First-principles data

| Compound | Symmetry | System | Functional | Remark | Result |
|---|---|---|---|---|---|
| (001) Y3Ge5Br surface | Pmmn | - | RPBE | relaxed again to a c axis 12% longer than its try's | E_ads of H2O (RPBE) -0.07 eV |
| Sc2ZnSbI | R-3m | (0001) surface, slab: large | RPBE | - | E_ads of H2O (RPBE) -0.03 eV |
| (001) IrRhB2 surface | C2/m | slab: large | RPBE | - | E_ads of H2O (RPBE) -0.30 eV; E_ads of NH3 (RPBE) -0.99 eV; DFT-RPBE adsorption energy of H2O relative to that of NH3 0.70 eV |
| (011) PtCu6O8 surface | Immm | slab: large | RPBE | relaxed again to a volume 9% larger than its try's | E_ads of H2O (RPBE) -0.63 eV; E_ads of NH3 (RPBE) -0.97 eV; DFT-RPBE adsorption energy of H2O relative to that of NH3 0.34 eV |